DFT results

| Compound | Symmetry | System | Theory | Result |
|---|---|---|---|---|
| LaPO4(10-10) surface | P6_222, #180 | outermost layer 2 O, subsurface LaP, from the bulk band edges | hybrid DFT (HSE06) | ionisation energy 8.4 eV |
| Cd2UO5(100) surface | C2/c, #15 | outermost layer O, subsurface Cd, from the bulk band edges | DFT (r2SCAN) | conduction band minimum below the vacuum level 4.3 eV |
| NaBS2 | R-3c | (11-20) surface, ending in Na2S over S | DFT (r2SCAN) | outward relaxation of surface Na atoms relative to the slab center -0.36 Å; outward relaxation of surface S atoms relative to the slab center 0.05 Å |
| Sr6Pt(CN2)2N3(010) surface | P2_12_12, #18 | outermost layer N, subsurface C, N and Sr | DFT (r2SCAN) | surface energy averaged over both terminations 0.65 J m-2; isotropic part of the mean tensile surface stress 0.3 N/m |
| Ag4HgGe2S7 | Cc, #9 | silver-on-mercury antisite | r2SCAN with HSE06 band edges | (0/-) defect level above the top of the valence band 0.09 eV; (0/-) defect level below the bottom of the conduction band 1.53 eV |
| La1.25Lu0.75O3 | Ia-3 | random alloy | DFT (r2SCAN) | energy of mixing 41.5 meV atom⁻¹; interaction parameter of mixing Ω_mix 0.442 eV per shared site; D_calc 7.06 g/cm³; relative volume of mixing ΔV_mix/V_Vegard -0.2 % |
| LaCuMgS3(100) surface | P2_1/m, #11 | outermost layer S, subsurface Mg | DFT (r2SCAN) | surface formation energy 0.6 J m-2 |
| CuMg3O4(110) surface | Pm-3m, #221 | outermost layer CuMgO2, subsurface Mg2O2 and, on the other side, outermost layer Mg2O2, subsurface CuMgO2 | DFT (r2SCAN) | surface energy averaged over both terminations 2.24 J m-2; isotropic part of the mean tensile surface stress 1.8 N/m |